Crystal	Symmetry	Theory	Shear modulus G [GPa]	Young modulus [GPa]
CrMn3CuO8	R3m	r²SCAN+U	70	181
Cu4MgLa	F-43m	r2SCAN	34	91
Ni2Fe4Y3Ge6	I4/mmm	r2SCAN	56	144
Be2FeB2	Pnnm	r2SCAN	114.4	282
Pd3IrMn4	P4mm	r2SCAN	70	181
Pd3CoAs2	P-62m	r2SCAN	42	116
MnF3	I4_1/a	r²SCAN+U+rVV10	27	69
MoMgTeO6	P2_12_12	r²SCAN+rVV10	37	94
Ga4Se3S	P3m1	r²SCAN+rVV10	21	51
Ir3CoFe4	Im-3m	r2SCAN	100	262
ZrMnO3	R3c	r²SCAN+U	75	197
Mn2TcB	Cmcm	r2SCAN	124	304